[hybrid DFT (HSE06)] orthorhombic MnCoB2 (Pmc2_1, No. 26), (010) surface plane, 11.9 Å thick layer (remark: doubtful: the cells may be in different spin or electronic states, so their differences needn't come from the stated change): work function Φ = 3.90 eV
[rVV10] monoclinic BiSb3S2Se4 (Pm, No. 6): E_f = -0.31 eV atom⁻¹
[vdW-DF2] rhombohedral PbHfO3 (R-3, No. 148), (11-20) surface plane, 8.5 Å thick layer: VBM depth below vacuum = 6.44 eV
[hybrid DFT (HSE06)] hexagonal Mg14CuBi (P-6m2, No. 187): electronic density of states near the Fermi level (within about 0.4 eV) = 0.339 states/eV per atom
[DFT (r2SCAN)] tetragonal RbMgSb (P4/nmm, No. 129), Sb_Mg⁰, supercell of 48 atoms: average outward relaxation of the first-neighbor shell around the defect = 0.153 Å, maximum host-atom displacement = 0.195 Å
[DD-PBE0] orthorhombic BaSrCa2Sb2O (Imm2, No. 44): calculated energy gap = 1.42 eV
[HSE12s] rhombohedral GaSb (R-3m, No. 166), (10-11) surface plane, 11.1 Å thick layer: work function Φ = 4.57 eV; vs expt.: GaSb (cubic, F-43m): work function 4.76 eV (300 K)
[r2SCAN+D4] monoclinic LiZnCl3 (C2/m, No. 12), 2D slab, number of layers: 1: energy of cleavage = 0.16 J m-2